Computed values

C$_{10}$H$_{12}$N$_4$O$_5$Se in P1 | LDA (remark: doubtful: it includes the strain energy of another functional's geometry) | E$_f$ -0.52 eV per atom
CuGaTi2O6 in R3 | MACE-MPA-0 (machine-learned potential) | E$_f$ -2.41 eV per atom
Zr3HfSb2As2 in P-6m2 | PBEsol | E$_f$ -1.00 eV per atom
VNi$_3$AlGa in P4mm | PET-OMat-S (machine-learned potential) | E$_f$ -0.37 eV per atom
CoN in P6$_3$mc | RPA@r²SCAN | E$_f$ 0.37 eV per atom
ZnAl$_4$P$_4$S in R3m | SevenNet-0 (machine-learned potential) | E$_f$ -0.68 eV per atom
Sc$_2$MnCdC in P4/mmm | HSE06 (remark: doubtful: it includes the strain energy of another functional's geometry) | E$_f$ -0.42 eV per atom
Pb$_2$BiSbTe$_5$ in P1 | LDA (remark: doubtful: it includes the strain energy of another functional's geometry) | E$_f$ -0.15 eV per atom
Li2InAlSSe3 in P1 | r2SCAN | E$_f$ -1.21 eV per atom
Cs$_2$Li$_4$UO$_6$ in P$\bar{3}$m1 | MACE-MPA-0 (machine-learned potential) | E$_f$ -2.25 eV per atom
Ca$_2$MgPt$_4$Al$_3$ in P$\bar{4}$m2 | PBEsol | E$_f$ -0.93 eV per atom
BeHgGe$_2$As$_4$ in Ama2 | PBEsol | E$_f$ -0.03 eV per atom
CaGeC$_2$O$_6$ in R$\bar{3}$ | r2SCAN | E$_f$ -1.82 eV per atom
CsNa$_2$P in Fm$\bar{3}$m | PBEsol+D3 | E$_f$ -0.23 eV per atom
Ta$_2$Nb$_2$VC$_5$ in R3m | rMS-RPBEl (remark: doubtful: it includes the strain energy of another functional's geometry) | E$_f$ -0.55 eV per atom
KHCO$_3$ in P$\bar{1}$ | PBEsol | E$_f$ -1.63 eV per atom
PbSn$_4$Se$_5$ in R$\bar{3}$m | PET-MAD-S 1.6 (machine-learned potential) | E$_f$ -0.47 eV per atom
Ta$_4$CoAl$_3$ in Cm | HSE06 | E$_f$ -0.22 eV per atom
Cs2Hg2Se3 in C2/m | r2SCAN | E$_f$ -0.78 eV per atom
LiLa$_2$AuO$_2$Te$_2$ in P$\bar{4}$m2 | HSE06 | E$_f$ -2.25 eV per atom
WGaCl6 in F-43m | PBEsol | E$_f$ -0.84 eV per atom
MgPtGa in P63/mmc | PBEsol | E$_f$ -0.69 eV per atom
ordered InSe$_{1.25}$S$_{0.75}$ in Cm, Cm atomic arrangement with 33% mixed pairs | r2SCAN (remark: doubtful: it includes the strain energy of another functional's geometry) | E$_f$ -0.52 eV per atom
Li$_6$NiOF$_6$ in I4/mmm | PBE+U | E$_f$ -2.89 eV per atom
ordered Rb$_2$Zn$_{0.5}$Cd$_{0.5}$Si$_{0.5}$Sn$_{0.5}$ in Cm | AM05 (remark: doubtful: it includes the strain energy of another functional's geometry) | E$_f$ -0.09 eV per atom
Ni$_2$InSn$_2$ in P3m1 | PBEsol | E$_f$ -0.16 eV per atom
Al$_6$N$_5$Sb in R3 | PBEsol | E$_f$ -0.90 eV per atom
Ga$_6$N$_3$PAs$_2$ in P3m1 | LDA (remark: doubtful: it includes the strain energy of another functional's geometry) | E$_f$ -0.32 eV per atom
CoPd3GeSi3 in Pm | WC (remark: doubtful: it includes the strain energy of another functional's geometry) | E$_f$ -0.55 eV per atom
CuPd$_4$In in Cmmm | r²SCAN+rVV10 | E$_f$ -0.34 eV per atom
TaPt$_4$Se$_8$Te$_2$ in P3m1 | HSE06+D3(BJ) (remark: doubtful: it includes the strain energy of another functional's geometry) | E$_f$ -0.39 eV per atom
CGe2Si5 in Pmm2 | PBEsol | E$_f$ 0.22 eV per atom